## Ga2BN3 (Imm2)
DFT (r2SCAN) results
electron effective mass m*: 0.28 m_0

## Si2H7NS (Cc, no. 9), (001) in-plane biaxial strain of +0.75%
DFT (LDA) results
electron effective mass m*: 0.60 m_0

## CsMg2Cd2As3 (P4mm, no. 99)
rSCAN results
electron effective mass m*: 0.28 m_0

## CaAg2S2 (P-3m1), at 5 GPa
hybrid DFT (HSE06) results
electron effective mass m*: 0.22 m_0

## C4MnNS5 (C2/c), at 2 GPa
r2SCAN+rVV10 results
remark: doubtful
electron effective mass m*: 1.76 m_0

## Cu2PbGeS2Se2 (C2, no. 5)
DFT (LDA) results
electron effective mass m*: 0.71 m_0

## Kr (krypton) (Fm-3m, no. 225), (111) in-plane biaxial strain of +2%
SCAN results
electron effective mass m*: 0.53 m_0
measured: unstrained Kr (solid, Fm-3m): electron mass = 0.5 m_e (from Wannier series of methyl iodide impurity, impurity absorption spectra)

## SbAs3Te6 (P21/m), +1.2% biaxial strain in the (001) plane
DFT-PBEsol results
remark: doubtful: it relaxed to a cell whose proportions differ from the given one's by over 8%
electron effective mass m*: 0.14 m_0

## C10H10Au2Cl2N2S2 (P-1)
r2SCAN+rVV10 results
remark: doubtful
electron effective mass m*: 3.74 m_0

## CO2 (carbon dioxide) (Pa-3, no. 205), at 1.5 GPa
rVV10 results
electron effective mass m*: 0.72 m_0

## Cd6MgZnS6Se2 (Fmm2, no. 42), (010) in-plane biaxial strain of +2.4%
DFT-PBEsol results
electron effective mass m*: 0.12 m_0

## AuRhO2 (R-3m, no. 166)
DFT-PBEsol results
electron effective mass m*: 0.52 m_0

## C5H4P2O3Te2 (P-1, no. 2)
r2SCAN+D3(BJ) results
electron effective mass m*: 3.42 m_0

## N-Nb2O5 (C2/m), +3% biaxial strain in the (100) plane
optB86b-vdW results
electron effective mass m*: 0.66 m_0
measured: Nb2O5 (α): electron mass = 4 m_e (oxygen-deficient, n-type, Seebeck effect)

## C34H44 (P-1, no. 2), at 3 GPa
vdW-DF2 results
electron effective mass m*: 2.43 m_0

## MgCd3SeTe3 (Amm2, no. 38)
hybrid DFT (HSE06) results
electron effective mass m*: 0.12 m_0

## GaS (gallium(II) sulfide) (R-3m, no. 166)
HSE06+D3 results
electron effective mass m*: 0.52 m_0

## cubic calcium metasilicate perovskite
AM05 results
electron effective mass m*: 0.38 m_0

## Ba2CoZnO2S2 (P3m1, no. 156), (0001) in-plane biaxial strain of +1.2%
DFT-PBEsol results
remark: doubtful: the gap is so narrow that the bands may be inverted
electron effective mass m*: 6.35 m_0

## HgMg2Zn2SeTe4 (Cm), +2% biaxial strain in the (010) plane
DFT (r2SCAN) results
electron effective mass m*: 0.11 m_0

## CS2 (Cmce), at 4 GPa
DFT (LDA) results
remark: doubtful
electron effective mass m*: 0.42 m_0

## TlICl6 (R-3m, no. 166)
mBEEF results
electron effective mass m*: 0.74 m_0

## delafossite silver aluminate (R-3m, no. 166)
HLE16 results
electron effective mass m*: 0.48 m_0

## Ag2MgSiO4 (I-4, no. 82), at 8 GPa
hybrid DFT (HSE06) results
electron effective mass m*: 0.40 m_0

## In5GaSe6 (Cm, no. 8)
DFT (LDA) results
electron effective mass m*: 0.07 m_0

## KAgMnCl6 (P312, no. 149)
r2SCAN+rVV10 results
remark: doubtful
electron effective mass m*: 3.38 m_0

## Al6Se5S (P3m1, no. 156), (0001) in-plane biaxial strain of +3%
HSE06+D3 results
electron effective mass m*: 0.47 m_0

## In4GaP4Sb (Imm2)
DFT (r2SCAN) results
electron effective mass m*: 0.06 m_0

## In5GaAlP7 (R3m, no. 160), (0001) in-plane biaxial strain of -1.2%
DFT (r2SCAN) results
electron effective mass m*: 0.13 m_0

## BiMoN3 (Ama2, no. 40), uniaxially strained by +1% along [100]
SCAN results
electron effective mass m*: 0.39 m_0

## AlAsO4 (C2221), -2% biaxial strain in the (001) plane
hybrid DFT (HSE06) results
electron effective mass m*: 0.52 m_0

## baddeleyite-type TiO2 (P21/c), +2% uniaxial strain along [010]
hybrid DFT (HSE06) results
electron effective mass m*: 1.67 m_0
measured: unstrained TiO2 (anatase, I41/amd): electron mass = 1 m_e (approximate)